HSE06 predicts that a Zr interstitial in Sr₂Zr₇O₁₆ in R3̄ has an E(+4/+3) - E_VBM of 3.60 eV, an E_CBM - E(+4/+3) of 2.07 eV, an E(+3/+2) - E_VBM of 3.67 eV, an E_CBM - E(+3/+2) of 2.00 eV, an E(+2/+1) - E_VBM of 4.30 eV and an E_CBM - E(+2/+1) of 1.37 eV.